Computed values

Q: What does DD-RSH-CAM give for a nitrogen substitutional on oxygen (N_O) in ordered Hf0.5Zr0.5O2 (P2_1, no. 4) (ordered alloy, substitution at a 2a site surrounded by 2 zirconium, 1 hafnium and 1 oxygen atoms, on average 2.21 Å away) (remark: this method missed its lab check on levels)?
A: The PL FWHM (300 K, electron capture, initial charge 0) is 0.70 eV.

Task: estimate the B3LYP-D4/C-PCM result for the second transition state in the aqueous cleavage of the Si-N bond of Si(NH2)3-NHBH2 (a cluster model of SiBN) by HF2⁻ (3 further explicit waters, etchant at 1 mol/L, associative path; at this point: H transfer).
Answer: internuclear distance of the scissile Si–N bond to the leaving group 1.861 Å and imaginary frequency magnitude 410 cm^-1

Task: estimate the r2SCAN-D4//ωB97X-D3(BJ) result for the gas-phase dissociation EtCOMe → CH3CH2C(O)CH2 + H (parent molecule: 2-butanone) (remark: not checked against measurements).
Answer: bond cleavage energy at 0 K 3.86 eV

Q: What does r2SCAN+rVV10 give for the reaction Si-Si + HF → Si-F + H-Si of one molecule with one Si-Si bond in hydrogenated amorphous silicon carbide (SiC:H) with 42% H (modelled as Si40C44H60) (at one 2.47 Å bond picked for a low transition state, with the attacked Si bonded to 3 C and 1 Si, and the leaving Si to 3 C and 1 Si at angles of 101°, 110° and 119° to the bond) (remark: this method missed its lab check on reaction energies; the glass is a bond-switching model)?
A: The E(product) − E(empty glass) − E(free molecule) is -1.11 eV.

Q: What does r2SCAN+rVV10 give for tBuCOOH adsorbed on hydroxylated monoclinic HfO2(-111), with 2.3 terminal OH and 2.3 bridging OH per nm² (coverage 0.76 per nm², intact) (remark: at best metastable, as a reacted form is lower in r2SCAN+rVV10)?
A: The shortest O_ads–Hf_surf bond distance is 2.21 Å, the shortest hydrogen bond (O-H···O), adsorbate H to acceptor is 1.35 Å, the maximum adsorption-induced O–H bond length change is 0.121 Å, the maximum adsorption-induced C–O bond length change is -0.076 Å and the largest change in C-C bond length on adsorption is 0.010 Å.

Q: What does HSE06 give for interstitial Pd in beta-Si3N4 (P63/m) (with the pure elements as reservoirs) (remark: a lower state may be missing; a hybrid suits this metal reservoir poorly; not checked against measurements)?
A: The E_form (EF at midgap) is 2.45 eV, the stable charge state q at midgap EF is 0.00 e, the E_form at the VBM (q = +2) is 0.36 eV, the E_form at the VBM (q = +1) is 0.71 eV, the E_form at the VBM (q = 0) is 2.45 eV and the E_form at the VBM (q = -2) is 12.65 eV.

Task: estimate the LC-ωPBE + transition-state theory with a kT/h prefactor result for a near-interface C dangling bond with three Si back-bonds at SiO2 on both polar faces of 4H-SiC, in model 4 (0.8 Å into the 4H-SiC from interface 2, the C face, (000-1), of 4H-SiC against SiO2, total charge 0, reaction: C• + H2 → C-H + H) (remark: one path at one site in one model; the products have a lower arrangement; the same calculation in HSE06 missed its lab check).
Answer: decadic logarithm of the ZPVE-corrected rate constant of the reverse reaction in s⁻¹ at 125 °C 9.3 and decadic logarithm of the ZPVE-corrected rate constant of the reverse reaction in s⁻¹ at 400 °C 11.0

Task: estimate the r2SCAN result for a Ga atom (neighbours O at 1.82, 1.87 and 1.88 Å; H at 1.53 Å; nearest metal Ga at 3.02 Å; 1.53 Å from the defect) at an O vacancy holding one H (charge -1; as H on metal; the missing O was bonded to 1 In and 2 Ga; nearest metals Ga at 1.6 Å, In at 1.6 Å, Ga at 2.2 Å, In at 3.1 Å and Ga at 3.6 Å) in a-InGaZnO4 cooled at a rate of 3 × 10¹² K/s (remark: such values missed their lab check; a learned potential made the glass; metals trap two of the electrons, and in HSE06 such forms are almost never as stable as charge +1).
Answer: ⁷¹Ga quadrupole coupling constant (C_Q) 18.6 MHz and asymmetry ηQ of the quadrupole coupling tensor 0.87

Q: What does LAK ΔSCF on r2SCAN geometries give for a random atom in a-InGaZnO (In:Ga:Zn = 1:4:1) (without defects) (remark: not checked against measurements; a learned potential made the glass)?
A: The 1-sigma scatter of the zinc 2p core-electron binding energy shift (ΔCEBE) across 4 sites is 0.30 eV.

Q: What does transition-state theory on PBE0-D3(BJ) give for the gas-phase reaction SiMe3(NEt2) + H2O → SiMe2(NEt2)(OH) + CH4 (remark: not checked against measurements; the barrier from the reactants' complex may be much higher)?
A: The base-10 logarithm of the per-molecule reaction rate in s⁻¹ at 200 °C and p(co-reactant) = 100 Pa is -18.8, the base-10 logarithm of the per-molecule reaction rate in s⁻¹ at 300 °C and p(co-reactant) = 100 Pa is -15.3 and the base-10 logarithm of the per-molecule reaction rate in s⁻¹ at 400 °C and p(co-reactant) = 100 Pa is -12.8.

Q: What does ωB97X-D3(BJ) give for the gas-phase protolysis PtCl2(CO)2 + CH3OH → Pt(CH3O)Cl(CO)2 + HCl?
A: The 298 K reaction entropy at 1 bar is -21.1 J/(mol K) and the zero-point energy correction to the reaction enthalpy is -9.3 kJ mol⁻¹.

Task: estimate the HSE06 on r2SCAN+rVV10 geometries result for Al-doped antipolar orthorhombic Pbca HfO2 with 6.25% Al on the cation sites and 1.56% charge-compensating O vacancies on the O sites (Hf30Al2O63 SQS supercell, one configuration, matched to the polar phase's (001) plane at +3% biaxial strain, own lowest-energy orientation) (remark: not checked against measurements).
Answer: energy with respect to the monoclinic-phase film 132.9 meV per formula unit